Simulation summary

B2GP-PLYP-D3(BJ)//ωB97X-D3(BJ) run on appearance of Br⁺ from gaseous CCl2Br2 under electron impact (co-products: CCl2Br + 2 e⁻) (remark: this method's mean absolute error is over its lab check's limit) finished: thermodynamic energy threshold E_thr at 0 K = 13.88 eV
r2SCAN-D4//ωB97X-D3(BJ) run on gas-phase dissociative electron attachment e⁻ + i-C3F7 → CF3CCF3⁻ + F, parent molecule: heptafluoroisopropyl radical (remark: not checked against measurements) finished: thermodynamic energy threshold E_thr at 0 K = 2.13 eV
r2SCAN-D4//ωB97X-D3(BJ) run on gas-phase DEA channel MoO2Cl2(py) + e⁻ → MoO2Cl2⁻ + py, py: pyridine (remark: not checked against measurements) finished: thermodynamic energy threshold E_thr at 0 K = -1.62 eV
PBE0-D3(BJ)//ωB97X-D3(BJ) run on dissociative electron ionisation of an isolated ReO2F2 molecule into ReO2F⁺, atomic fluorine and 2 outgoing electrons (remark: not checked against measurements) finished: thermodynamic energy threshold E_thr at 0 K = 14.36 eV
r2SCAN-D4//ωB97X-D3(BJ) run on gas-phase DEA channel TiF2(NH2) + e⁻ → TiF2 + NH2⁻ (remark: not checked against measurements) finished: thermodynamic energy threshold E_thr at 0 K = 3.57 eV
r2SCAN-D4//ωB97X-D3(BJ) run on gas-phase DEA channel AlH2(NiPr2) + e⁻ → AlH2 + NiPr2⁻ (remark: not checked against measurements) finished: thermodynamic energy threshold E_thr at 0 K = 3.02 eV
PBE0-D3(BJ)//ωB97X-D3(BJ) run on gas-phase ion-pair formation e⁻ + Si(OMe)3(OtBu) → Si(OMe)2(OtBu)⁺ + OCH3⁻ + e⁻ (remark: not checked against measurements) finished: thermodynamic energy threshold E_thr at 0 K = 9.54 eV
PBE0-D3(BJ)//ωB97X-D3(BJ) run on the gas-phase dissociative electron attachment e⁻ + Ga(CF3) → Ga + CF3⁻ (remark: not checked against measurements) finished: thermodynamic energy threshold E_thr at 0 K = 1.13 eV